Calculations on V_O with added H near the a-Al2O3/a-InGa3Zn2O8 interface (within non-crystalline InGa3Zn2O8, 4.9 Å from interface no. 1) with HSE06 (remark: one site in one model; one charge is only metastable; the glass itself may hold the carrier; the passivant doesn't stay bonded at the defect; includes a wider rearrangement of the stack; its depth differs with its charge; this method missed its lab check) yield a Fermi level above the amorphous InGa3Zn2O8 VBM at which charge states +3 and +2 have equal formation energy of 3.20 eV.
With TASK, we obtain for interstitial H near the interface of amorphous HfO2 on amorphous InGa3Zn2O8 (3.4 Å into the amorphous HfO2 from interface 2, bonded to 1 O at charge +1, bonded to 2 Hf at charge -1) (remark: one site in one model; one charge is only metastable; the same calculation in HSE06 missed its lab check) a Fermi level above the amorphous InGa3Zn2O8 VBM at which charge states +1 and 0 have equal formation energy of 4.70 eV and a Fermi level above the amorphous InGa3Zn2O8 VBM at which charge states +1 and -1 have equal formation energy of 2.87 eV.